HfSiC2 in P63mc, -1.6% biaxial strain in the (0001) plane by GGA-PBE -> harmonic mean of the directional hole effective masses 0.272 mₑ